First-principles data

When an O atom (bonded to 1 In and 3 Zn; 2.93 Å from the defect) at an O vacancy holding one H (charge +1; as H on metal; the missing O was bonded to 2 In and 1 Zn; nearest metals Zn at 1.8 Å, In at 2.0 Å, In at 2.3 Å, In at 3.2 Å and Zn at 3.5 Å) in amorphous In-Zn-O with In:Zn = 1:2 is calculated with HSE06 on r2SCAN geometries (remark: such values missed their lab check; a learned potential made the glass; the sign means little, as η is near 1), the oxygen-17 quadrupolar coupling C_Q is 2.43 MHz.